{"compound": "LaPt4Zn", "space_group": "P-6m2", "method": "DFT-PBEsol", "volume per atom [A^3/atom]": 18.1}
{"compound": "magnesium orthovanadate", "space_group": "Cmce", "system": "-1% biaxial strain in the (001) plane", "measured": "unstrained Mg3V2O8 (Cmce): optical gap 3.85 eV (fundamental absorption boundary, optical absorption)", "method": "DFT-HSE06", "theoretical direct gap E_g,dir [eV]": 5.143, "E_strain [meV atom⁻¹]": 1.596, "mean biaxial stress (tension positive) [GPa]": -2.366}
{"compound": "Li2InAlSe4", "space_group": "I-42m", "method": "r2SCAN50", "theoretical E_g [eV]": 5.13}
{"compound": "LuCuO2", "space_group": "P6_3/mmc", "system": "-1% biaxial strain in the (10-10) plane", "method": "DFT-HSE06", "theoretical E_g [eV]": 3.94}
{"compound": "Zr3SSe5", "space_group": "P3m1", "system": "+2% biaxial strain in the (0001) plane", "method": "r2SCAN+D3(BJ)", "strain perpendicular to the (0001) plane [%]": -0.965}
{"compound": "TiSiC2", "space_group": "P-4m2", "system": "+2.4% uniaxial strain along [100], other dimensions held", "method": "DFT (LDA)", "theoretical direct gap E_g,dir [eV]": 0.351}
{"compound": "Ag2B2TeS2Se", "space_group": "C2", "method": "DFT-PBEsol", "remark": "without LO-TO splitting", "maximum zone-center phonon frequency (no LO-TO splitting) [cm⁻¹]": 670}
{"compound": "Sr3CaAu2Sb2", "space_group": "P-4m2", "method": "DFT-HSE06", "volume per atom [A^3/atom]": 29.8}